1. the reaction cyclo[C(C)CCC(CC)CHCH]* → cyclo[C(C)CCC(C)CHCH]* + C* on Ru(10-15): harmonic transition-state theory on rev-vdW-DF2 (remark: this method missed its lab check on barriers) base-10 logarithm of the forward reaction rate constant in s⁻¹ at 200 °C -3.6, base-10 logarithm of the forward reaction rate constant in s⁻¹ at 300 °C -0.7, base-10 logarithm of the forward reaction rate constant in s⁻¹ at 400 °C 1.4, common logarithm of the rate constant of the back reaction in s⁻¹ per site, at 300 °C and unit coverages -0.6
2. reaction chain-C6* → CCCC* + C2* on Al-terminated γ-TiAl(110), chain-C6: a chain of bare carbon atoms: harmonic transition-state theory on optB88-vdW//rev-vdW-DF2 (remark: the same calculation in rev-vdW-DF2 missed its lab check on barriers) base-10 logarithm of the forward reaction rate constant in s⁻¹ at 200 °C 3.1, base-10 logarithm of the forward reaction rate constant in s⁻¹ at 300 °C 4.9, base-10 logarithm of the forward reaction rate constant in s⁻¹ at 400 °C 6.2, common logarithm of the rate constant of the back reaction in s⁻¹ per site, at 300 °C and unit coverages 8.3
3. reaction SiHBr2* → SiHBr* + Br* on Si-terminated ZrSi2(021) (axes c < a < b): harmonic transition-state theory on optB88-vdW//rev-vdW-DF2 (remark: the same calculation in rev-vdW-DF2 missed its lab check on barriers) base-10 logarithm of the forward reaction rate constant in s⁻¹ at 200 °C 7.0, base-10 logarithm of the forward reaction rate constant in s⁻¹ at 300 °C 8.1, base-10 logarithm of the forward reaction rate constant in s⁻¹ at 400 °C 8.8, common logarithm of the rate constant of the back reaction in s⁻¹ per site, at 300 °C and unit coverages 1.8
4. *AlH(CH3)Cl → *AlH(CH3) + *Cl on theta-CuAl2(001) (Al-terminated): harmonic transition-state theory on RPBE//rev-vdW-DF2 base-10 logarithm of the forward reaction rate constant in s⁻¹ at 200 °C 11.0, base-10 logarithm of the forward reaction rate constant in s⁻¹ at 300 °C 11.4, base-10 logarithm of the forward reaction rate constant in s⁻¹ at 400 °C 11.6, common logarithm of the rate constant of the back reaction in s⁻¹ per site, at 300 °C and unit coverages 11.1, common logarithm of the reaction probability per molecule striking the surface from the gas at 300 °C 0.0
5. CH3CHO* + O* → CH3CO* + OH* on W(110): harmonic transition-state theory on optB88-vdW//rev-vdW-DF2 (remark: the same calculation in rev-vdW-DF2 missed its lab check on barriers) lg(k_f/s⁻¹) at 200 °C, site-normalised, unit coverages -3.0, lg(k_f/s⁻¹) at 300 °C, site-normalised, unit coverages -0.1, lg(k_f/s⁻¹) at 400 °C, site-normalised, unit coverages 1.9, common logarithm of the rate constant of the back reaction in s⁻¹ per site, at 300 °C and unit coverages 4.9
6. dissociation of cyclo[CH2CH2CH2CH2CH2CH2CHCH]* into cyclo[CH2CH2CH2CHCH2CH2CHCH]* and H* on the Si-terminated IrSi(011) surface (axes b < a < c): harmonic transition-state theory on optB88-vdW//rev-vdW-DF2 (remark: the same calculation in rev-vdW-DF2 missed its lab check on barriers) base-10 logarithm of the forward reaction rate constant in s⁻¹ at 200 °C -5.4, base-10 logarithm of the forward reaction rate constant in s⁻¹ at 300 °C -2.3, base-10 logarithm of the forward reaction rate constant in s⁻¹ at 400 °C 0.0, common logarithm of the rate constant of the back reaction in s⁻¹ per site, at 300 °C and unit coverages -4.1, common logarithm of the reaction probability per molecule striking the surface from the gas at 300 °C -8.8
7. Ru(CO)_ads → Ru_ads + CO_ads step on the Al-terminated RuAl(100) surface: harmonic transition-state theory on optB88-vdW//rev-vdW-DF2 (remark: the same calculation in rev-vdW-DF2 missed its lab check on barriers) base-10 logarithm of the forward reaction rate constant in s⁻¹ at 200 °C -8.1, base-10 logarithm of the forward reaction rate constant in s⁻¹ at 300 °C -4.6, base-10 logarithm of the forward reaction rate constant in s⁻¹ at 400 °C -2.2, common logarithm of the rate constant of the back reaction in s⁻¹ per site, at 300 °C and unit coverages 6.9
8. the reaction NH3* + F* → NH2* + HF* on N-terminated ε-TaN(10-11): harmonic transition-state theory on r²SCAN+rVV10//rev-vdW-DF2 (remark: the same calculation in rev-vdW-DF2 missed its lab check on barriers; the saddle has no imaginary mode on a rigid slab; a reactant or product has no intact minimum) lg(k_f/s⁻¹) at 200 °C, site-normalised, unit coverages -9.8, lg(k_f/s⁻¹) at 300 °C, site-normalised, unit coverages -5.9, lg(k_f/s⁻¹) at 400 °C, site-normalised, unit coverages -3.2